Simulation summary

crystal & space group & system & method & remark & result \\
\hline
cubic perovskite lead hafnium oxide & - & - & DFT-PBEsol & doubtful & reciprocal of the direction-averaged inverse hole effective mass 1.610 mₑ \\
Ga$_3$P$_2$N & - & freestanding sheet & DFT-PBE & - & reciprocal of the direction-averaged inverse hole effective mass 0.712 mₑ \\
ordered Ga$_{0.75}$Al$_{0.25}$N & P3m1, #156 & - & DFT (LDA) & - & reciprocal of the direction-averaged inverse hole effective mass 0.532 mₑ \\
AgMg$_2$GaSe$_4$ & Pmn2$_1$, #31 & - & DFT-PBEsol & - & reciprocal of the direction-averaged inverse hole effective mass 0.446 mₑ \\
TiGeSiO6 & P2 & -2% uniaxial strain along [010] & DFT-PBEsol & doubtful & reciprocal of the direction-averaged inverse hole effective mass 2.832 mₑ \\
KI & Pm-3m & +2.4% biaxial strain in the (110) plane, other dimensions held & DFT-PBEsol & - & reciprocal of the direction-averaged inverse hole effective mass 0.823 mₑ; E(ε) − E(0) 4.126 meV per atom; half-trace of the in-plane stress tensor (compression negative) 0.698 GPa \\
TaNbV$_2$O$_{10}$ & Pm, #6 & - & vdW-DF-C09 & - & reciprocal of the direction-averaged inverse hole effective mass 2.101 mₑ \\
MgPb$_4$Se$_3$Te$_2$ & Cm, #8 & +0.75% shear strain between [100] and [010] & DFT-PBE & - & reciprocal of the direction-averaged inverse hole effective mass 0.204 mₑ; E(ε) − E(0) 0.069 meV per atom; shear stress τ 0.099 GPa \\
spinel CdY$_2$S$_4$ & - & - & DFT-PBEsol & - & reciprocal of the direction-averaged inverse hole effective mass 0.485 mₑ \\
cubic barium metatitanate & - & +5.4% shear strain between [001] and [110] & MS2 & doubtful & reciprocal of the direction-averaged inverse hole effective mass 1.236 mₑ \\
CuAlW$_2$O$_8$ & C2/c, #15 & - & DFT-r2SCAN & - & reciprocal of the direction-averaged inverse hole effective mass 2.701 mₑ \\
BeMg3S3Se & R3m & - & RPBE & - & reciprocal of the direction-averaged inverse hole effective mass 0.644 mₑ \\
lithium gallium disulfide & R3m, #160 & - & PBEsol+D3 & - & reciprocal of the direction-averaged inverse hole effective mass 0.570 mₑ \\
BaCaTi$_2$O$_6$ & P4/mmm, #123 & - & rVV10 & doubtful & reciprocal of the direction-averaged inverse hole effective mass 1.210 mₑ \\
ordered GaTe$_{0.25}$Se$_{0.75}$ & P3m1, #156 & - & revPBE+D3(BJ) & - & reciprocal of the direction-averaged inverse hole effective mass 0.166 mₑ \\
Sb4AlGaN6 & Cm & - & DFT-r2SCAN & doubtful & reciprocal of the direction-averaged inverse hole effective mass 1.784 mₑ \\